Simulation summary

Task: estimate the r2SCAN result for PdRhTe2 (space group P-3m1).
Answer: E_f -0.36 eV/atom